Task: estimate the GW (G₀W₀@HSE06) result for BaZn2P2 (I4/mmm).
Answer: theoretical E<sub>gap</sub> 0.83 eV

Q: What does r²SCAN give for Ta<sub>6</sub>Mo (C2/m, no. 12)?
A: The Im ε<sub>inter</sub> at ħω = 0.5 eV is 95, the Im ε<sub>inter</sub> at ħω = 0.75 eV is 47, the Im ε<sub>inter</sub> at ħω = 1 eV is 24, the Im ε<sub>inter</sub> at ħω = 1.25 eV is 16, the Im ε<sub>inter</sub> at ħω = 1.5 eV is 12 and the Im ε<sub>inter</sub> at ħω = 2 eV is 14.

Q: What does r2SCAN+rVV10 give for RbMnP (P4/nmm)?
A: The bulk-to-shear modulus ratio is 1.37, the compressional wave velocity is 3.79 km s⁻¹, the transverse elastic wave velocity v<sub>t</sub> is 2.31 km s⁻¹, the average acoustic velocity is 2.55 km s⁻¹, the characteristic Debye temperature Θ is 263 K and the κ<sub>ph</sub>,min is 0.56 W/mK.

Task: estimate the r2SCAN+rVV10 result for Zn3AsI2Cl (Pm).
Answer: electron effective mass for density of states calculations 0.22 m₀, effective density of states for electrons at T = 300 K 2.6e+18 per cm³, energy separation to the next conduction band 1.02 eV, hole effective mass m<sub>h</sub>* 0.41 m₀, m<sub>h</sub>* (DOS) 1.0 m₀ and VB effective density of states at 300 K 2.6e+19 per cm³

Q: What does r²SCAN give for MgAg<sub>2</sub>Ge (P4/mmm, no. 123)?
A: The bare intraband plasma frequency ħω_p is 7.80 eV, the minimum Drude plasma frequency over polarization directions is 7.60 eV, the energy of the lowest-lying plasmon is 12.24 eV, the plasmonic FOM (−Re ε/Im ε) at 633 nm is 0.41, the α<sub>s</sub> (opaque sample) is 27 % and the visible light transmission (VLT) through a 10 nm film is 21 %.

Task: estimate the r2SCAN+rVV10 result for TeSe4 (Cc).
Answer: average net Bader charge per Te atom 0.70 e and average net Bader charge per Se atom -0.17 e

Q: What does r²SCAN give for ThFe4P2 (Pnnm)?
A: The PDOS(E<sub>F</sub>) of thorium 6d orbitals per eV per atom of Th is 0.29, the PDOS(E<sub>F</sub>) of thorium 5f orbitals per eV per atom of Th is 0.20, the PDOS(E<sub>F</sub>) of iron 3d orbitals per eV per atom of Fe is 0.59 and the PDOS(E<sub>F</sub>) of phosphorus 3p orbitals per eV per atom of P is 0.12.

Q: What does r2SCAN+U give for NaCu<sub>2</sub>SnF<sub>8</sub> (Cmmm, no. 65)?
A: The Cu spin moment magnitude (with SOC) is 0.42 μ_B and the net spin moment μ<sub>S</sub> from a spin-orbit calculation is 0.99 μB per formula unit.

Task: estimate the r²SCAN result for zirconium pyrophosphate (Pnnm, no. 58).
Answer: electron effective mass along [010] 0.85 m₀, effective electron mass in the c direction 0.90 m₀ and effective mass of electrons along the crystallographic a axis 1.4 m₀

Q: What does HSE give for SrYbH<sub>2</sub>Cl<sub>2</sub> (P4mm, no. 99)?
A: The theoretical minimum direct energy gap is 2.67 eV, the theoretical E<sub>g</sub>^SOC is 2.02 eV and the theoretical minimum vertical band gap in the presence of SOC is 2.04 eV.

Q: What does r²SCAN give for Ti<sub>3</sub>SiCN (P-3m1, no. 164)?
A: The bare intraband plasma frequency ħω_p is 3.26 eV, the minimum Drude plasma frequency over polarization directions is 2.59 eV, the energy of the lowest-lying plasmon is 16.99 eV, the plasmonic FOM (−Re ε/Im ε) at 633 nm is 0.18, the α<sub>s</sub> (opaque sample) is 41 % and the visible light transmission (VLT) through a 10 nm film is 25 %.

Q: What does r²SCAN give for Ra<sub>2</sub>GdTaO<sub>6</sub> (Fm-3m, no. 225)?
A: The E_above_hull is 0.0 meV per atom, the cohesive energy per atom is 6.56 eV/atom, the density is 9.27 g/cc and the ΔE<sub>f</sub> with SOC is -3.363 eV/atom.